Calculated properties

LaNb2O6 in C2/m by r2SCAN -> elongation of the equilibrium morphology 1.33, Wulff shape flatness 1.24, percentage area of the main crystallographic form in the equilibrium habit 31 %, area-averaged γ of the equilibrium crystal shape (ECS) 0.745 J/m2, energy of formation of a 5 nm nanocrystal -3.053 eV/atom
Cu2HgGeTe2S2 in Fmm2, neutral copper vacancy by r2SCAN -> change in net spin moment caused by a single vacancy 0.00 μB
chalcopyrite cadmium silicon arsenide in I-42d, neutral cadmium vacancy by r2SCAN+rVV10 with the RPA's correction -> RPA-corrected cadmium vacancy formation energy 2.33 eV
Cu19Sn16 in P1 by r2SCAN+rVV10 -> elongation of the equilibrium morphology 1.05, Wulff shape flatness 1.02, percentage area of the main crystallographic form in the equilibrium habit 10 %, area-averaged γ of the equilibrium crystal shape (ECS) 1.08 J/m2, energy of formation of a 5 nm nanocrystal 0.142 eV/atom, Wulff crystal sphericity 0.96
Ba2Zn3Ge5 in Ibam by r2SCAN -> mass density 6.25 g/cc, decomposition energy (negative if stable) 50 meV atom⁻¹, E_coh per atom 3.17 eV/atom, DOS at EF 0.28 per eV per atom
(30-32)-oriented ZrCoSn surface in P-62m by r2SCAN -> work function φ 4.11 eV
Zr2ZnN in P63/mmc by r2SCAN -> V/N 16.3 Å³ per atom
Cs2InCl5 in P4/mmm by r2SCAN+rVV10 -> calculated energy gap 3.38 eV